the gas-phase ion-pair formation e⁻ + HfI(NMe2)3 → HfI(NMe2)2⁺ + NMe2⁻ + e⁻ | r2SCAN-D4//ωB97X-D3(BJ) (remark: not checked against measurements) | minimum energy thermochemically required for the reaction at 0 K 9.57 eV
electron-impact ion-pair formation from gas-phase Sb(CF<sub>3</sub>)Cl<sub>2</sub> yielding SbCl<sub>2</sub>⁺ and CF<sub>3</sub>⁻ | CCSD(T)//ωB97X-D3(BJ) (remark: not checked against measurements) | minimum energy thermochemically required for the reaction at 0 K 8.80 eV
the gas-phase dissociative ionization e⁻ + GaMe2(SiCl3) → GaMe2⁺ + SiCl3 + 2 e⁻ | B2GP-PLYP-D3(BJ)//ωB97X-D3(BJ) (remark: not checked against measurements) | minimum energy thermochemically required for the reaction at 0 K 9.02 eV
gas-phase dissociative electron attachment e⁻ + cod → C8H11 (SMILES [CH]1/C=C\CC/C=C\C1) + H⁻, parent molecule: 1,5-cyclooctadiene | B2GP-PLYP-D3(BJ)//ωB97X-D3(BJ) (remark: not checked against measurements) | minimum energy thermochemically required for the reaction at 0 K 3.06 eV
gas-phase ion-pair formation e⁻ + SnMeCl3 → SnMeCl2⁺ + Cl⁻ + e⁻ | r2SCAN-D4//ωB97X-D3(BJ) (remark: not checked against measurements) | minimum energy thermochemically required for the reaction at 0 K 8.01 eV
gas-phase dissociative electron attachment e⁻ + SiH2(SMe) → SiH2 + SMe⁻ | r2SCAN-D4//ωB97X-D3(BJ) (remark: not checked against measurements) | minimum energy thermochemically required for the reaction at 0 K 1.31 eV
gas-phase dissociative ionization e⁻ + Zr(OMe)3(SMe) → Zr(OMe)2(SMe) + OCH3⁺ (rearranged) + 2 e⁻ | r2SCAN-D4//ωB97X-D3(BJ) (remark: not checked against measurements) | minimum energy thermochemically required for the reaction at 0 K 12.13 eV
the gas-phase ion-pair formation e⁻ + SiH2(OEt) → SiH(OEt)⁺ + H⁻ + e⁻ | ωB97M-V//ωB97X-D3(BJ) (remark: not checked against measurements) | minimum energy thermochemically required for the reaction at 0 K 9.71 eV
dissociative attachment process e + SnCl(NH<sub>2</sub>) → Cl⁻ + Sn(NH<sub>2</sub>) in the gas phase | r2SCAN-D4//ωB97X-D3(BJ) (remark: not checked against measurements) | minimum energy thermochemically required for the reaction at 0 K 0.56 eV
gas-phase ion-pair formation e⁻ + Sn(nBu)Cl3 → Sn(nBu)Cl2⁺ + Cl⁻ + e⁻ | B2GP-PLYP-D3(BJ)//ωB97X-D3(BJ) (remark: not checked against measurements) | minimum energy thermochemically required for the reaction at 0 K 7.52 eV
dissociative attachment process e + MoOF<sub>2</sub> → O⁻ + MoF<sub>2</sub> in the gas phase | r2SCAN-D4//ωB97X-D3(BJ) (remark: not checked against measurements) | minimum energy thermochemically required for the reaction at 0 K 5.39 eV
the gas-phase dissociative ionization e⁻ + CH3CHF → CH3CH + F⁺ + 2 e⁻, parent molecule: 1-fluoroethyl radical | B2GP-PLYP-D3(BJ)//ωB97X-D3(BJ) (remark: not checked against measurements; a ground state's spin is unsure) | minimum energy thermochemically required for the reaction at 0 K 22.52 eV
gas-phase electron-impact dissociative ionization e + MnO(OH) → Mn(OH)⁺ + O + 2e | PBE0-D3(BJ)//ωB97X-D3(BJ) (remark: not checked against measurements) | minimum energy thermochemically required for the reaction at 0 K 11.56 eV
dissociative attachment process e + TaBr<sub>5</sub> → Br⁻ + TaBr<sub>4</sub> in the gas phase | ωB97M-V//ωB97X-D3(BJ) (remark: not checked against measurements) | minimum energy thermochemically required for the reaction at 0 K -0.62 eV
gas-phase dissociative ionization e⁻ + WO(OMe) → W(OMe) + O⁺ + 2 e⁻ | CCSD(T)//ωB97X-D3(BJ) (remark: not checked against measurements; a ground state's spin is unsure) | minimum energy thermochemically required for the reaction at 0 K 21.19 eV
the gas-phase dissociative electron attachment e⁻ + MoH(CO) → Mo(CO) + H⁻ | ωB97M-V//ωB97X-D3(BJ) (remark: not checked against measurements) | minimum energy thermochemically required for the reaction at 0 K 2.17 eV
the gas-phase ion-pair formation e⁻ + Ir(C5Me5)(C2H4)2 → Ir(C2H4)2⁻ + C5Me5⁺ + e⁻ | ωB97M-V//ωB97X-D3(BJ) (remark: not checked against measurements) | minimum energy thermochemically required for the reaction at 0 K 10.05 eV
the gas-phase dissociative ionization e⁻ + GeMe3(SiH3) → GeMe3 + SiH3⁺ + 2 e⁻ | PBE0-D3(BJ)//ωB97X-D3(BJ) (remark: not checked against measurements) | minimum energy thermochemically required for the reaction at 0 K 11.31 eV
dissociative electron capture by gaseous CFCl<sub>2</sub>I to give CFCl<sub>2</sub>⁻ and atomic iodine | ωB97M-V//ωB97X-D3(BJ) (remark: not checked against measurements) | minimum energy thermochemically required for the reaction at 0 K -0.25 eV
RuOCl<sub>2</sub> + Cl⁺ + 2e⁻ channel in the electron ionization of gas-phase RuOCl<sub>3</sub> | ωB97M-V//ωB97X-D3(BJ) (remark: not checked against measurements; a ground state's spin is unsure) | minimum energy thermochemically required for the reaction at 0 K 15.13 eV
gas-phase dissociative electron attachment e⁻ + GeMe3(OtBu) → GeMe3⁻ + OtBu | B2GP-PLYP-D3(BJ)//ωB97X-D3(BJ) (remark: not checked against measurements) | minimum energy thermochemically required for the reaction at 0 K 2.95 eV
gas-phase dissociative ionization e⁻ + SiMe(NH2)2 → SiMe(NH2) + NH2⁺ + 2 e⁻ | r2SCAN-D4//ωB97X-D3(BJ) (remark: not checked against measurements) | minimum energy thermochemically required for the reaction at 0 K 13.99 eV
gas-phase dissociative electron attachment e⁻ + Sb(OMe)2 → Sb(OMe) + OCH3⁻ | PBE0-D3(BJ)//ωB97X-D3(BJ) (remark: not checked against measurements) | minimum energy thermochemically required for the reaction at 0 K 1.32 eV
gas-phase ion-pair formation e⁻ + Al(NEt2) → Al⁻ + NEt2⁺ (rearranged) + e⁻ | B2GP-PLYP-D3(BJ)//ωB97X-D3(BJ) (remark: not checked against measurements) | minimum energy thermochemically required for the reaction at 0 K 8.47 eV